{"compound": "orthorhombic Sc3CAs", "space_group": "Cmcm, #63", "system": "As_i^{0} center, 30-atom cell", "method": "HISS", "density of states within about 0.4 eV of the Fermi level [states/eV per atom]": 0.431}
{"compound": "rhombohedral Ru4Zr3Sc", "space_group": "R-3m, #166", "system": "Nb_Sc center, 1 in 4", "method": "r²SCAN+rVV10", "density of states within about 0.4 eV of the Fermi level [states/eV per atom]": 0.272}
{"compound": "tetragonal AlAu5Ca", "space_group": "I-4m2, #119", "method": "hybrid DFT (HSE06)", "density of states within about 0.4 eV of the Fermi level [states/eV per atom]": 0.252}
{"compound": "Pd2FeO6", "system": "Pd_Fe^{0} center in a sheet, 36-atom cell", "method": "r²SCAN+rVV10", "remark": "doubtful: the cells may differ in a second way, such as a distortion that only some of them made, so their differences needn't come from the stated change", "density of states within about 0.4 eV of the Fermi level [states/eV per atom]": 0.189, "spin polarisation near the Fermi level [%]": 70.37, "largest spin moment on one atom [μB]": 3.307}
{"compound": "pyrite-type ruthenia", "system": "vanadium-for-Ru substitution, 1 in 8", "method": "SOGGA", "density of states within about 0.4 eV of the Fermi level [states/eV per atom]": 0.620}
{"compound": "tetragonal SnMg7", "space_group": "I4/mmm, #139", "method": "optB88-vdW", "density of states within about 0.4 eV of the Fermi level [states/eV per atom]": 0.384}
{"compound": "MgIrRhAl", "space_group": "F-43m", "system": "neutral Al-on-Rh antisite, 32-atom cell", "method": "DFT (PBEsol)", "density of states within about 0.4 eV of the Fermi level [states/eV per atom]": 0.236}
{"compound": "tetragonal RuMoHf2", "space_group": "P4/mmm, #123", "system": "Au_Ru center, 1 in 8", "method": "DFT (r2SCAN)", "density of states within about 0.4 eV of the Fermi level [states/eV per atom]": 0.819}
{"compound": "rhombohedral Ga2InRuSc4", "space_group": "R-3m, #166", "system": "V_Ga^{0} center, 32-atom cell", "method": "DFT (r2SCAN)", "density of states within about 0.4 eV of the Fermi level [states/eV per atom]": 0.455}
{"compound": "rhombohedral Zn2Au5Pt", "space_group": "R-3m, #166", "system": "far pair", "method": "TM", "density of states within about 0.4 eV of the Fermi level [states/eV per atom]": 0.350}
{"compound": "Rh2Co5RuNi4", "space_group": "Cm", "method": "HSEsol", "density of states within about 0.4 eV of the Fermi level [states/eV per atom]": 0.405, "spin polarisation near the Fermi level [%]": -42.92, "largest spin moment on one atom [μB]": 2.218}
{"compound": "Ti4AuAsN2", "space_group": "P-6m2", "system": "Ge substituting for As, 1 in 4", "method": "DFT (PBEsol)", "density of states within about 0.4 eV of the Fermi level [states/eV per atom]": 0.565}
{"compound": "hexagonal Zn5Au", "space_group": "P-62m, #189", "system": "Al_Zn center (next to 3 Au and 9 Zn), 20% Al", "method": "rMS-RPBEl", "density of states within about 0.4 eV of the Fermi level [states/eV per atom]": 0.178}
{"compound": "La6Ni6Au6Sn11Sb", "space_group": "Cmm2", "method": "SCAN+rVV10", "density of states within about 0.4 eV of the Fermi level [states/eV per atom]": 0.385}
{"compound": "monoclinic W3TaS4Se4", "space_group": "Pm, #6", "system": "Sb_W center (site 3 of 3), 1 in 6", "method": "rVV10", "density of states within about 0.4 eV of the Fermi level [states/eV per atom]": 0.417}
{"compound": "hexagonal GaInNb4B2", "space_group": "P-6m2, #187", "system": "Ge_In center, 1 in 4", "method": "r²SCAN+rVV10", "density of states within about 0.4 eV of the Fermi level [states/eV per atom]": 0.310}
{"compound": "orthorhombic Al2Cu2NbTa", "space_group": "Amm2, #38", "system": "Cu_Al^{0} center (next to 2 Al, 4 Cu, 3 Nb and 3 Ta), 36-atom cell", "method": "rev-vdW-DF2", "density of states within about 0.4 eV of the Fermi level [states/eV per atom]": 0.767}
{"compound": "tetragonal Cu4Au2Pt", "space_group": "I4/mmm, #139", "system": "Cu_i^{0} center, 28-atom cell", "method": "hybrid DFT (HSE06)", "density of states within about 0.4 eV of the Fermi level [states/eV per atom]": 0.232}
{"compound": "tetragonal Pd6WMg", "space_group": "P4/mmm, #123", "system": "Mg_Pd^{0} center (next to 2 Mg, 8 Pd and 2 W), 32-atom cell", "method": "AM05", "density of states within about 0.4 eV of the Fermi level [states/eV per atom]": 0.565}
{"compound": "hexagonal Co3VZr2", "space_group": "P6_3/mmc, #194", "method": "DFT (PBEsol)", "density of states within about 0.4 eV of the Fermi level [states/eV per atom]": 1.105, "shear modulus (Hill average) [GPa]": 79.36, "Young's modulus (Hill average) [GPa]": 209.1, "elastic constant C11 [GPa]": 334.4, "elastic constant C12 [GPa]": 101.0, "elastic constant C13 [GPa]": 130.7}
{"compound": "tetragonal ditantalum silicide", "space_group": "I4/mcm, #140", "system": "Pb_Si center, 1 in 8", "method": "r²SCAN+rVV10+SOC", "density of states within about 0.4 eV of the Fermi level [states/eV per atom]": 0.508}
{"compound": "orthorhombic NbV2TiO8", "space_group": "Cmm2, #35", "system": "Re_Nb center, 1 in 4", "method": "DFT (PBEsol)", "remark": "doubtful: the cell isn't fully relaxed", "density of states within about 0.4 eV of the Fermi level [states/eV per atom]": 0.416, "spin polarisation near the Fermi level [%]": 66.78, "net spin moment of the cell [μB]": 11.82, "largest spin moment on one atom [μB]": 1.154}
{"compound": "rocksalt titanium(IV) carbide", "system": "Ru_Ti center, 1 in 16", "method": "vdW-DF3-opt1", "density of states within about 0.4 eV of the Fermi level [states/eV per atom]": 0.302}
{"compound": "Sc2PtPd", "space_group": "Fm-3m", "system": "neutral Pd-on-Pt antisite, 32-atom cell", "method": "optB88-vdW", "density of states within about 0.4 eV of the Fermi level [states/eV per atom]": 0.698}
{"compound": "L12 Ni3Ge", "method": "r²SCAN+rVV10", "remark": "doubtful: the average over energy may be far from the value at the Fermi level itself, and can even change the other way", "density of states within about 0.4 eV of the Fermi level [states/eV per atom]": 0.641}
{"compound": "TaPd", "space_group": "P4/nmm", "system": "In substituting for Pd, 1 in 16", "method": "r²SCAN+SOC", "density of states within about 0.4 eV of the Fermi level [states/eV per atom]": 0.635}
{"compound": "tetragonal Au2PdCr", "space_group": "P4/mmm, #123", "system": "Au_Cr^{0} center, 32-atom cell", "method": "DFT (r2SCAN)", "density of states within about 0.4 eV of the Fermi level [states/eV per atom]": 0.581, "spin polarisation near the Fermi level [%]": 69.85, "net spin moment of the cell [μB]": 29.32, "largest spin moment on one atom [μB]": 3.840}
{"compound": "monoclinic Pd4Pt3Hf", "space_group": "C2/m, #12", "method": "r²SCAN+rVV10", "density of states within about 0.4 eV of the Fermi level [states/eV per atom]": 0.790}
{"compound": "Pt2Pd7", "space_group": "P-31m", "method": "HLE17", "density of states within about 0.4 eV of the Fermi level [states/eV per atom]": 1.765}
{"compound": "cubic GaPtGe", "space_group": "F-43m, #216", "system": "Cu_Pt center, 1 in 8", "method": "DFT (r2SCAN)", "density of states within about 0.4 eV of the Fermi level [states/eV per atom]": 0.275}
{"compound": "δ-Ni2Al3", "space_group": "P-3m1, #164", "system": "Li_Ni center, 1 in 12", "method": "DFT (r2SCAN)", "density of states within about 0.4 eV of the Fermi level [states/eV per atom]": 0.265}
{"compound": "Sr2Ag2AsSb", "space_group": "Amm2", "method": "optB88-vdW", "density of states within about 0.4 eV of the Fermi level [states/eV per atom]": 0.065}